Computed values

crystal; symmetry; functional; result
chalcopyrite BeSnP2; -; AMSET without the carriers' screening of phonons (r²SCAN's bands fitted to HSE06's, with spin-orbit coupling); "mobility of holes at 600 K by AMSET 95 cm²/(V s); peak power factor with holes at 600 K by AMSET 42.3 μW/(cm K²); Seebeck coefficient with 10¹⁹ holes per cm³ at 600 K by AMSET 389 μV/K; peak figure of merit with holes at 600 K for an assumed lattice 1.07; mobility of holes at 600 K by AMSET along the second-best axis 98 cm²/(V s); rate at which polar phonons scatter holes in the pure crystal at 600 K 38.7 per ps"
hexagonal Ti3SiN2; P63/mmc, No. 194; linear response in r²SCAN; electron-phonon coupling λ 0.52